{"formula": "bcc iron", "xc": "DFT (PBEsol)", "magnetic moment per atom [μB/atom]": 2.1, "experiment": "saturation moment per atom = 2.2 μB (bulk)"}
{"formula": "In7Pd3", "sg": "Im-3m", "case": "Au_{Pd}, 1 of 12 replaced", "xc": "HSE06 hybrid DFT", "remark": "doubtful", "substitutional energy [eV]": 1.0}